CdGaSbS (R3m); r²SCAN; volumetric mass density 5.13 g/cm^3; formation energy with respect to competing phases 14 meV per atom; E_coh per atom 2.85 eV/atom
Sc2Te (scandium telluride) (Pnma); r²SCAN; formation energy from the elements -0.9 eV/atom
Cr4SnS8 (chromium tin sulfide) (F-43m), temperature: 300, mass of: Sn, mass: 28.1; Boltzmann equation in r2SCAN, with Sn's mass set to 28.1 (remark: without scattering by spins); κL along b at 300 K (r2SCAN, phonon BTE, modified mass for one element) 14.36 W/m-K; lattice thermal conductivity along the c axis at 300 K (BTE, r2SCAN, one element's mass modified) 14.36 W/m-K
ThOTe (P4/nmm); HSE; formation energy from the elements -2.8 eV/atom